Computed values

La-Ag-Sn compound La<sub>5</sub>AgSn<sub>2</sub> in I4/mmm / r2SCAN / La-5d N(E<sub>F</sub>) per eV per La atom: 1.20 / La-4f N(E<sub>F</sub>) per eV per La atom: 0.12 / Ag-4d N(E<sub>F</sub>) per eV per Ag atom: 0.072 / Sn-5s N(E<sub>F</sub>) per eV per Sn atom: 0.011 / Sn-5p N(E<sub>F</sub>) per eV per Sn atom: 0.37